Calculated properties

## interstitial H near the interface of Al2O3 on Ge(001), 5.8 Å into the amorphous Al2O3 from interface 2, the lower (001) face of Ge against Al2O3, bonded to 1 O at charge +1, bonded to 2 Al at charge -1
TASK results
remark: one site in one model; one charge is only metastable; includes a wider rearrangement of the stack; its depth differs with its charge; the same calculation in HSE06 missed its lab check
transition level above valence band of Ge (+1/-1): 1.53 eV

## interstitial H near the GeO2/Ge(110) interface, 5.6 Å from interface 2 in a-GeO2, bonded to 1 O for q = +1 and to 1 O for q = -1
HISS results
remark: one site in one model; one charge is only metastable; its rebonding leaves an atom further out short of a bond; the H stays a proton, with its electrons on the stack's own atoms; the same calculation in HSE06 missed its lab check
transition level above valence band of Ge (+1/0): 1.00 eV

## interstitial O near the interface of HfO2 on Ge(001), 5.9 Å into the amorphous HfO2 from interface 1, the upper (001) face of Ge against HfO2, bonded to 3 Hf + 1 O at charge 0, bonded to 3 Hf at charge -2
r²SCAN results
remark: one site in one model; one charge is only metastable; includes a wider rearrangement of the stack; the defect moves or rebonds away from this site; its depth differs with its charge; the same calculation in HSE06 missed its lab check
transition level above valence band of Ge (0/-2): -0.38 eV
transition level above valence band of Ge (-1/-2): -1.01 eV

## interstitial H near the interface of pseudomorphic Ge on Si(001), 0.0 Å into the Si from interface 1, bonded to 1 Ge + 1 Si at charge +1, bonded to 1 Si at charge -1
HISS results
remark: one site in one model; the same calculation in HSE06 missed its lab check
transition level above valence band of Ge (+1/-1): 0.10 eV

## near-interfacial V_Ge center in a SiO2-on-Ge(001) stack, 3.4 Å on the Ge side of interface 1, site bonded to 4 Ge atoms
HISS results
remark: one site in one model; not converged with the cell's size; the same calculation in HSE06 missed its lab check
transition level above valence band of Ge (-1/-2): 0.38 eV